Simulation summary

1. rhombohedral Li7TaO6 (R3), +2.4% [0001] uniaxial strain, lateral dimensions fixed: DFT-PBEsol total energy per atom referenced to zero strain 2.868 meV per atom, longitudinal stress in uniaxial tension (+) or compression (−) 4.079 GPa
2. Ag2CdI4 (I-42m), -2.4% biaxial strain in the (100) plane: OFR2 total energy per atom referenced to zero strain 2.606 meV per atom, average in-plane stress (σxx + σyy)/2 (tensile > 0) -0.437 GPa
3. B19 MoRh, +2.4% [010] uniaxial strain: DFT-r2SCAN (remark: doubtful) total energy per atom referenced to zero strain 11.20 meV per atom
4. cristobalite-type AlPO4 (I-4), +2.25% uniaxial strain along [100]: PET-MAD-S 1.6 (machine-learned potential) total energy per atom referenced to zero strain 1.512 meV per atom, longitudinal stress in uniaxial tension (+) or compression (−) 1.361 GPa
5. 2H-silicon carbide (P63mc), +4.5% shear, axes [1-100] and [11-20]: r2SCAN+D4 total energy per atom referenced to zero strain 13.93 meV per atom, τ 9.654 GPa
6. wurtzite-derived Mg2PN3, ε_biax = +2% in the (100) plane: DFT-r2SCAN total energy per atom referenced to zero strain 7.985 meV per atom, average in-plane stress (σxx + σyy)/2 (tensile > 0) 5.875 GPa
7. Cd2Sn2P3Sb (C2), +4.5% biaxial strain in the (010) plane, other dimensions held: PET-OMat-S (machine-learned potential) total energy per atom referenced to zero strain 34.82 meV per atom, average in-plane stress (σxx + σyy)/2 (tensile > 0) 3.926 GPa
8. Sr2PbO4-type cadmium stannate, +2.25% [001] uniaxial strain, lateral dimensions fixed: DFT-r2SCAN total energy per atom referenced to zero strain 5.400 meV per atom, longitudinal stress in uniaxial tension (+) or compression (−) 5.913 GPa